[rev-vdW-DF2] Mo((CH3)3CN)2(N(CH3)2)2 adsorbed on Si-terminated hexagonal MoSi2(10-11) (remark: some starts fell apart, so it may be short-lived): shortest interfacial Mo–Si bond, adsorbate Mo to surface Si = 2.82 Å, shortest Mo(adsorbate)–Mo(surface) bond length = 3.19 Å, shortest interfacial N–Si bond, adsorbate N to surface Si = 1.74 Å, length of the longest C-C bond within the adsorbed species = 1.55 Å, max. Mo-N bond length (adsorbate) = 2.40 Å, max. C-N bond length (adsorbate) = 1.51 Å
[rev-vdW-DF2] MoOI₂ adsorbed on the Si-terminated Mo₅Si₃(110) surface: shortest interfacial Mo–Si bond, adsorbate Mo to surface Si = 2.45 Å, shortest Mo(adsorbate)–Mo(surface) bond length = 2.83 Å, shortest interfacial I–Mo bond, adsorbate I to surface Mo = 2.81 Å, shortest interfacial O–Si bond, adsorbate O to surface Si = 1.67 Å, max. Mo-I bond length (adsorbate) = 2.93 Å, Mo–O bond length in the adsorbate = 1.98 Å